Calculated properties

Calculations on Mo on Mo3Si(110), Si-terminated and precovered with 14.8 Si adatoms/nm² (slab cell with a surface area of 1.35 nm²) with rev-vdW-DF2 (remark: the layer has a lower arrangement that the search missed) yield a shortest Mo-Si distance (adsorbate Mo, surface Si) of 2.40 Å and a shortest bond from adsorbate Mo to surface Mo of 3.15 Å. Calculations on Mo(CH3C(CH2)(CH3)N)((CH3)3CN)(N(CH3)2)2 adsorbed on Si-terminated Mo5Si3(110) with rev-vdW-DF2 yield a shortest Mo-Si distance (adsorbate Mo, surface Si) of 2.63 Å, a shortest bond from adsorbate Mo to surface Mo of 2.94 Å, a shortest C-Si distance (adsorbate C, surface Si) of 1.91 Å, a shortest N-Si distance (adsorbate N, surface Si) of 1.76 Å, a shortest N-Mo distance (adsorbate N, surface Mo) of 2.20 Å and a shortest C-Mo distance (adsorbate C, surface Mo) of 2.56 Å.